CdRb2SnTe4 (space group I-42m, No. 121) by DFT (r2SCAN) -> Debye temperature Θ_D from the average sound velocity 140.6 K
Al2C2Ta (space group Immm, No. 71) by HISS -> Debye temperature Θ_D from the average sound velocity 560.9 K
NaIn4I5 (space group R-3m) by DFT (PBEsol) -> Debye temperature Θ_D from the average sound velocity 119.2 K
Mo4NbRu (space group Cmmm, No. 65) by DFT (PBEsol) -> Debye temperature Θ_D from the average sound velocity 429.7 K
AuCuSc3 (space group P2/m, No. 10) by DFT (PBEsol) -> Debye temperature Θ_D from the average sound velocity 276.8 K
As4BGa4P (space group Imm2, No. 44) by PET-MAD-S 1.6 (machine-learned potential) -> Debye temperature Θ_D from the average sound velocity 391.7 K
IrSbTe (space group Pmn21, No. 31), at the lattice parameters of IrAsTe by DFT (r2SCAN) -> Debye temperature Θ_D from the average sound velocity 336.4 K
HfSi4Ti2W (space group Pmm2, No. 25) by DFT (r2SCAN) -> Debye temperature Θ_D from the average sound velocity 415.5 K
HgS5SeZn5 (space group P3m1, No. 156) by DFT-LDA -> Debye temperature Θ_D from the average sound velocity 293.9 K
AlMo8NiTi2 (space group P-1, No. 2) by DFT (PBEsol) -> Debye temperature Θ_D from the average sound velocity 400.9 K
NaHS (space group P21/m) by hybrid DFT (HSE06) -> Debye temperature Θ_D from the average sound velocity 283.4 K
BiLaMg2O6 (space group R3, No. 146) by DFT (PBEsol) -> Debye temperature Θ_D from the average sound velocity 429.8 K
AsHInRb (space group P63mc, No. 186) by DFT (r2SCAN) -> Debye temperature Θ_D from the average sound velocity 234.3 K
As2Ba5OTe (space group P4/mmm, No. 123) by DFT (PBEsol) -> Debye temperature Θ_D from the average sound velocity 203.3 K
wurtzite InP (space group P63mc) by DFT (r2SCAN) -> Debye temperature Θ_D from the average sound velocity 303.3 K [experiment: InP (cubic, F-43m): Debye temperature 420 K (300 K)]
B1 cadmium oxide by vdW-DF2 -> Debye temperature Θ_D from the average sound velocity 329.7 K [experiment: Debye temperature 255 K (NaCl structure, diffraction, neutral-atom scattering factors, X-ray Debye-Waller factors)]
AsP2SeY4 (space group P2/m, No. 10) by DFT (PBEsol) -> Debye temperature Θ_D from the average sound velocity 394.3 K
Mn2NbZr2 (space group Immm, No. 71) by DFT (r2SCAN) -> Debye temperature Θ_D from the average sound velocity 347.4 K
Ag2CuS2 (space group P21/c, No. 14) by DFT (PBEsol) -> Debye temperature Θ_D from the average sound velocity 179.9 K
Al4Co5 (space group I4/mmm, No. 139), at the lattice parameters of Fe4Co5 by DFT (r2SCAN) -> Debye temperature Θ_D from the average sound velocity 599.4 K
Ir2Sn (space group Pnma, No. 62) by DFT (PBEsol) -> Debye temperature Θ_D from the average sound velocity 293.2 K
ordered Mg0.25Zn0.75Se (space group P-4m2, No. 115) by DFT (r2SCAN) -> Debye temperature Θ_D from the average sound velocity 272.6 K
CaCu2GaY (space group Imm2, No. 44) by DFT (PBEsol) -> Debye temperature Θ_D from the average sound velocity 301.1 K
ClF3H2Na6 (space group Cm, No. 8) by DFT (PBEsol) -> Debye temperature Θ_D from the average sound velocity 411.3 K
CsKS (space group Pnma, No. 62), at the lattice parameters of RbKS by DFT (r2SCAN) -> Debye temperature Θ_D from the average sound velocity 184.4 K
NbPt (space group Pnma, No. 62) by DFT (PBEsol) -> Debye temperature Θ_D from the average sound velocity 290.6 K
CsKMgPb (space group Ama2, No. 40) by PET-OMAD-S (machine-learned potential) -> Debye temperature Θ_D from the average sound velocity 116.7 K
Cl10CsP2Rb3 (space group Pmm2, No. 25) by DFT (r2SCAN) -> Debye temperature Θ_D from the average sound velocity 171.5 K
Ba3SnO4 (space group Pmm2) by DFT (r2SCAN) -> Debye temperature Θ_D from the average sound velocity 278.0 K
MoC (molybdenum monocarbide) (space group F-43m, No. 216) by MACE-MPA-0 (machine-learned potential) -> Debye temperature Θ_D from the average sound velocity 201.6 K [experiment: MoC (phase not stated): Debye temperature 620 K]
ScSi (scandium monosilicide) (space group Pnma, No. 62) by hybrid DFT (HSE06) -> Debye temperature Θ_D from the average sound velocity 627.3 K
AuGa (space group P21/m, No. 11), at the lattice parameters of AuAl by DFT (r2SCAN) -> Debye temperature Θ_D from the average sound velocity 227.3 K